First-principles data

protolytic cleavage of a ligand from Sn(CH<sub>3</sub>)<sub>4</sub> by CH<sub>3</sub>C(O)OH yielding Sn(CH<sub>3</sub>C(O)O)(CH<sub>3</sub>)<sub>3</sub> and CH<sub>4</sub> in the gas phase by ωB97X-D3(BJ) -> Sn-O distance (new bond in the first product) 2.06 Å, Sn-O Mayer bond order (new bond in the first product) 0.78, Hirshfeld charge on the Sn in the first product 0.59 e, H-C distance (new bond in the second product) 1.10 Å, H-C Mayer bond order (new bond in the second product) 1.00
4H-SiC(0001):H (1 H per top Si), etch step (*C)3Si• + CH2F2(g) → (*C)3SiF + CH2F(g) (the dangling bond taking F from CH2F2), 0.98 nm² cell by transition-state theory on HSE06-D3(BJ)//r2SCAN+rVV10 with a CCSD(T) cluster correction (remark: this method missed its lab check on barriers; on the hexagonally stacked one of this polytype's two terraces; semilocal DFT tends to lower or remove radicals' barriers) -> log10 of the rate of crossing the barrier in s⁻¹ (from the gas at 1 Torr, per free site, 25 °C) -14.8, log10 of the rate of crossing the barrier in s⁻¹ (from the gas at 1 Torr, per free site, 250 °C) -7.1, log10 of the rate of crossing the barrier in s⁻¹ (from the gas at 1 Torr, per free site, 600 °C) -2.8, log10 of the rate constant of crossing the barrier in s⁻¹ (from the adsorbed state, 25 °C) -6.6
amorphous InGaZnO_x (In/Ga/Zn molar ratio 2/1/2), O atom (bonded to 3 In and 1 Ga; 2.68 Å from the defect) at an O vacancy holding one H (charge +1; as H on metal; the missing O was bonded to 2 In and 1 Ga; nearest metals In at 2.0 Å, Ga at 2.0 Å, In at 2.1 Å, Ga at 3.2 Å and Zn at 3.6 Å) by HSE06 on r2SCAN geometries (remark: such values missed their lab check; a learned potential made the glass; includes a lasting rearrangement of the glass) -> quadrupole coupling C_Q of ¹⁷O 2.57 MHz
rutile tin dioxide, complex formed by antimony substituting for tin and zinc substituting for tin, charge 0, spin 1/2, about Cs symmetry, nucleus: Sn with 6 O at 2.01 to 2.08 Å, 4.69 Å from the atom with the most spin by PBEsol on HSE06 geometries -> net spin on the atom (in its Voronoi cell) -0.001 electrons
aqueous cleavage of the Si-N bond of Si(SiH3)3-NHSiH3 (a cluster model of silicon-rich nitride) by water (helped by H3PO4), 3 further explicit waters, etchant at 1 mol/L, direct path with no adduct by ωB97M-V/C-PCM//B3LYP-D4 (remark: this method missed its lab check) -> Gibbs energy of the reactant complex relative to the separated reactants (25 °C) 40.6 kJ/mol, Gibbs energy of the transition state relative to the separated reactants (Si-O forms, Si-N breaks and H transfer, 25 °C) 42.1 kJ/mol, Gibbs energy of the product complex relative to the separated reactants (25 °C) -8.5 kJ/mol
ordered Hf<sub>0.5</sub>Zr<sub>0.5</sub>O<sub>2</sub> (Pc, #7), vacant hafnium site, net spin 1 μB at charge -1 and 0 μB at charge -2 by HISS + one-dimensional multiphonon theory with HSE06 coupling (remark: the host also self-traps holes; from an extrapolated curve; near or past the s-wave limit, so it only shows fast capture; such values missed their lab check badly, and real capture can be far faster) -> direct multiphonon capture cross-section at 300 K (hole capture at charge -2) 8.8e-15 cm²
a-SiO<sub>2</sub> carrying 2.1 trimethylsilyloxy groups and 2.1 OH per square nanometre, C atom (in C5H9N2, which has no bond to the surface; bonded to 3 H and N; C-N 1.46 Å) of reacted 1,3-dimethylimidazol-2-ylidene (turned into C5H9N2 (with H from the slab, with no bond to the surface)), coverage 0.69 per nm² by PBEsol ΔSCF on r2SCAN+rVV10 geometries (remark: not checked against measurements; one small patch, and a learned potential made the glass; the surface is metastable, as it has a lower form; other products may be lower) -> core-level C 1s binding-energy shift (relative to C bonded to 3 H and N in gaseous IMe) -0.10 eV
Ni on Pt's site beside a vacancy of Se in free-standing monolayer 1T-PtSe2 by dielectric-dependent range-separated hybrid r2SCAN -> most stable charge with Fermi level in mid gap 0.00 e, highest stable charge 1 e, lowest stable charge -1 e
self-trapped holes (a peroxide at charge +2) in amorphous Ga-Zn oxide (Ga:Zn = 5:1) by HSE06 (relaxed in HSE06) (remark: a learned potential made the glass; not checked against measurements, and a related check on crystals missed) -> standard deviation over sites at the top of the valence band of the effective correlation energy U 0.52 eV
amorphous InGaZnO<sub>4</sub> (a-InGaZnO<sub>4</sub>), O vacancy holding one H (charge 0; as H on metal; the missing O was bonded to 3 In; nearest metals In at 2.0 Å, In at 2.2 Å, In at 2.3 Å, Zn at 3.1 Å and In at 3.1 Å) by HSE (remark: not checked against measurements; a learned potential made the glass; the structure isn't a minimum in HSE06; a separate and much higher structure than the next lower charge's; it may ionize in a larger cell) -> energy relative to the mean of the two neighbouring charge states (positive if this form is never stable) 2.10 eV
hydroxylated monoclinic HfO2(-111), with 2.3 terminal OH, 2.3 bridging OH and 2.3 H2O per nm², C atom (in C5H7O2; bonded to O and 2 C; one of 2 alike) of reacted acetylacetone (enol) (split into C5H7O2 (on Hf) and H (on O)), coverage 0.76 per nm² by r2SCAN ΔSCF on r2SCAN+rVV10 geometries (remark: not checked against measurements; other products may be lower) -> core-level C 1s binding-energy shift (relative to C bonded to O and 2 C in gaseous Hacac, C-O 1.25 Å, C-C 1.43 to 1.50 Å) -1.03 eV, initial-state part of the C 1s shift (relative to C bonded to O and 2 C in gaseous Hacac, C-O 1.25 Å, C-C 1.43 to 1.50 Å) 0.20 eV, final-state (screening) part of the C 1s shift (relative to C bonded to O and 2 C in gaseous Hacac, C-O 1.25 Å, C-C 1.43 to 1.50 Å) -1.23 eV
the reaction SiHCl3* → SiCl3* + H* on Ru/Si-terminated CsCl-type RuSi(110) precovered with 14.4 Si per nm², 0.97 nm² cell by optB88-vdW//rev-vdW-DF2 (remark: not checked against measurements; the surface itself rearranges) -> reaction energy (each species adsorbed separately) -0.66 eV